DFT results

[HSE06 on r²SCAN geometries] low-density amorphous InGaZnO4 (5.53 g/cm³), In atom (neighbours O at 2.09, 2.15, 2.18, 2.20, 2.25 and 2.26 Å; nearest metal Ga at 2.79 Å; 4.91 Å from the defect) at an O vacancy with one H 2.4 Å away (charge 0; as H on metal; the missing O was bonded to 2 In and 1 Zn; the metals nearest to the vacant site are In at 1.9 Å, In at 2.3 Å, Zn at 2.4 Å, In at 3.2 Å and Zn at 3.3 Å) (remark: not checked against measurements; a learned potential made the glass; this method's Ga and In couplings were 30 to 70% too small in two measured radicals; the isotropic part lacks core polarization; this form is never the stable one in HSE06): isotropic ¹¹⁵In hyperfine coupling = 70.2 MHz, principal ¹¹⁵In hyperfine value (smallest in size) = 69.1 MHz, principal ¹¹⁵In hyperfine value (middle in size) = 69.7 MHz, principal ¹¹⁵In hyperfine value (largest in size) = 71.7 MHz